DFT results

Ru2Cu (I4/mmm, #139), lattice parameters set to Ru2Pt values by r2SCAN → intrinsic resistivity at 300 K 10.4 μΩ cm
ZrIn2Al (I4/mmm, #139) by r2SCAN → intrinsic resistivity at 300 K 11.7 μΩ cm
Hf2Ru6B (Fm-3m, #225) by PBEsol → intrinsic resistivity at 300 K 42.4 μΩ cm
Nb2MoAl (P42/mmc, #131), lattice parameters set to V2MoAl values by PBEsol → intrinsic resistivity at 300 K 60.9 μΩ cm